Computed values

Compound & Space group & System & Functional & Remark & Surface energy γ [J m-2] \\
\hline
zinc-blende mercuric selenide & F-43m & (110) slab, 10.9-Å-thick slab & r2SCAN+D3(BJ) & doubtful: it includes the strain energy of another functional's geometry & 0.31 \\